{"compound": "CuSiF6", "space_group": "P-31c", "method": "GGA-PBEsol", "volume [Å³ per atom]": 10.6}
{"compound": "TaMoMn", "space_group": "Imma", "method": "GGA-PBEsol", "volume [Å³ per atom]": 14.8}
{"compound": "Ir8Ga", "space_group": "I4/mmm", "method": "GAM", "volume [Å³ per atom]": 14.4}
{"compound": "HfMn2As2", "space_group": "I4/mmm", "method": "rSCAN", "volume [Å³ per atom]": 14.7}